First-principles data

HSE06-D3//r2SCAN+rVV10 gives VOCl₃ adsorbate on the (101) surface of α-cristobalite SiO₂ with a single silanol coverage of 4.9 per nm² (associative (non-dissociative) adsorption at 0.61 nm⁻²) (remark: the same calculation in r2SCAN+rVV10 missed its lab check) an Ead (negative values indicate attraction to the surface) of -0.56 eV.
RPBE-D3//r2SCAN+rVV10 predicts that Si(nPr)(OMe)3 adsorbed on Si(100)-(2×1), with one H on each dimer atom (associative (non-dissociative) adsorption at 0.42 nm⁻²) (remark: not checked against measurements) has an Ead (negative values indicate attraction to the surface) of -0.48 eV.
RPA@PBEsol//r2SCAN+rVV10 gives fluorinated m-HfO₂(-111) (18.3 F/nm²) with adsorbed MoO₂Cl₂ (associative (non-dissociative) adsorption at 0.76 nm⁻²) (remark: not checked against measurements; the surface is metastable, as it has a lower form; a bond of the surface opens) an Ead (negative values indicate attraction to the surface) of -0.91 eV.
ωB97M-V//r2SCAN+rVV10 predicts that ZrCp(NMe2)3 adsorbed on hydroxylated α-Al2O3(0001), with 15.3 bridging OH per nm² (associative (non-dissociative) adsorption at 0.73 nm⁻²) (remark: not checked against measurements) has an Ead (negative values indicate attraction to the surface) of -1.22 eV.